GFN1-xTB (tight binding) run on WMoS4, sheet, +3% uniaxial strain in its plane, at right angles to a shortest lattice vector, other dimensions held finished: strain energy = 7.866 meV atom⁻¹, in-plane uniaxial stress (+ tensile, − compressive) = 2.673 N/m
DFT-PBE run on cubic KNaGeF6 [F-43m, #216], biaxially strained by -1% in the (001) plane finished: strain energy = 0.917 meV atom⁻¹, average in-plane stress (tensile positive) = -0.751 GPa
PET-OMat-S+D3(BJ) (machine-learned potential) run on rhombohedral Al2NP [R3m, #160], uniaxially strained by -2.25% along [0001] finished: strain energy = 5.350 meV atom⁻¹, tension-positive uniaxial stress = -5.107 GPa
DFT (LDA) run on rhombohedral KH3F4 [R-3c, #167], [1-100] axis strained by +4.5%, remaining dimensions unchanged (remark: doubtful: it relaxed to a cell whose proportions differ from the given one's by over 8%) finished: strain energy = 4.589 meV atom⁻¹, tension-positive uniaxial stress = 3.083 GPa
DFT (r2SCAN) run on Hf2TiSe6, sheet, +2% uniaxial strain along a shortest lattice vector finished: strain energy = 3.313 meV atom⁻¹, in-plane uniaxial stress (+ tensile, − compressive) = 1.385 N/m
DFT (LDA) run on cubic LiAg7 [Fm-3m, #225], sheared by +4.5% between the [001] and [110] axes finished: strain energy = 5.952 meV atom⁻¹, shear stress = 2.752 GPa
AM05 run on SnTe2 [Fd-3m], +1.5% biaxial strain in the (001) plane (remark: doubtful: it includes the strain energy of another functional's geometry) finished: strain energy = -1.664 meV atom⁻¹
DFT-PBEsol run on zinc-blende CdSe [F-43m], +1.5% shear strain between [001] and [110] finished: strain energy = 0.444 meV atom⁻¹, shear stress = 0.335 GPa
PET-OMat-S (machine-learned potential) run on Sb2SeTe2, sheet, +3% uniaxial strain along a shortest lattice vector finished: strain energy = 3.827 meV atom⁻¹, in-plane uniaxial stress (+ tensile, − compressive) = 1.311 N/m
GFN1-xTB (tight binding) run on monoclinic CoNi3Si4 [Pm, #6], uniaxially strained by +2% along [010] (remark: doubtful: it relaxed to a cell whose proportions differ from the given one's by over 8%) finished: strain energy = 1.147 meV atom⁻¹, tension-positive uniaxial stress = 1.382 GPa
MACE-MPA-0 (machine-learned potential) run on cubic NiSi2 [Fm-3m, #225], [001] axis strained by +2.4%, remaining dimensions unchanged finished: strain energy = 4.984 meV atom⁻¹, tension-positive uniaxial stress = 4.808 GPa
DFT-PBEsol run on ferroselite (FeSe2), uniaxially strained by +3% along [001] (remark: doubtful) finished: strain energy = 9.442 meV atom⁻¹, tension-positive uniaxial stress = 6.325 GPa